amorphous multicomponent oxide with In, Ga and Zn cations in a mole ratio of 10:1:1, O atom (bonded to 3 In and 1 Zn; 3.34 Å from the defect) at interstitial H (charge -1; as H on metal; nearest metals In at 1.8 Å, In at 2.1 Å, In at 2.9 Å, In at 2.9 Å and In at 3.2 Å) | DFT (r2SCAN) (remark: such values missed their lab check; a learned potential made the glass; usually not the lowest form at this charge) | ¹⁷O QCC (C_Q): 3.46 MHz | η (EFG): 0.60
amorphous multicomponent oxide with In, Ga and Zn cations in a mole ratio of 3:1:2, O atom (bonded to 3 In and 1 Zn; to 2 In and 1 Zn without the defect; 3.31 Å from the defect) at interstitial H (charge +1; as a hydroxyl; nearest metals Zn at 2.2 Å, Ga at 2.5 Å, In at 2.6 Å, In at 2.9 Å and In at 2.9 Å) | DFT (r2SCAN) (remark: such values missed their lab check; a learned potential made the glass) | ¹⁷O QCC (C_Q): 1.48 MHz | η (EFG): 0.86
glassy InGaZnO4, O atom (bonded to 3 In and 2 Ga; 2.80 Å from the defect) at an O vacancy holding one H (charge -1; as H on metal; the missing O was bonded to 2 In, 1 Ga and 1 Zn; nearest metals In at 2.1 Å, Ga at 2.1 Å, Zn at 2.2 Å, In at 2.3 Å and Zn at 3.3 Å) | HSE06 on r²SCAN geometries (remark: such values missed their lab check; a learned potential made the glass; it may ionize in a larger cell; metals trap two of the electrons, and in HSE06 such forms are almost never as stable as charge +1) | ¹⁷O QCC (C_Q): -2.67 MHz
glassy Ga2O3, O atom (bonded to 3 Ga; 2.46 Å from the defect) at an O vacancy holding one H (charge -1; as H on metal; the missing O was bonded to 3 Ga; nearest metals Ga at 1.3 Å, Ga at 1.6 Å, Ga at 2.6 Å, Ga at 3.5 Å and Ga at 3.5 Å) | HSE06 on r²SCAN geometries (remark: such values missed their lab check; a learned potential made the glass; metals trap two of the electrons, and in HSE06 such forms are almost never as stable as charge +1) | ¹⁷O QCC (C_Q): 4.59 MHz